Computed values

Crystal & Symmetry & Case & Functional & Result \\
\hline
Cd7Mg24PS31Tl & R3m, No. 160 & - & r2SCANh & calculated band gap 1.76 eV \\
Ti2Ag3C & P-3m1 & - & r2SCAN & bulk modulus 117 GPa \\
Pb2ZrTiO6 & I4mm & (110) surface & r2SCAN & adsorption energy of H2O on a metal or metalloid ion -1.05 eV; adsorption energy of CO on a metal or metalloid ion -0.48 eV; adsorption energy of CO on a metal or metalloid ion less that of H2O 0.57 eV \\
Fe7Pd3 & C2/m, No. 12 & - & r2SCAN & formation energy -0.05 eV per atom \\
AuHf2 & P63/mmc, No. 194 & - & r2SCAN & shear modulus 41 GPa; Young's modulus 110 GPa \\
InPd2Sr2 & C2/c, No. 15 & - & r2SCAN+rVV10 & formation energy -0.70 eV per atom \\
BiNi2GaO6 & R3 & - & HSE06 & formation energy -1.31 eV per atom \\
MoO6Sc3 & Ia-3, No. 206 & neutral Mo vacancy defect, molybdenum-rich environment & r2SCAN+U & formation energy 3.66 eV \\